Computed values

Q: What does r²SCAN give for rhombohedral Nb2TaN3 [R32]?
A: The mixing energy relative to TaN and NbN in the P-6m2 structure is -2.770 meV/atom.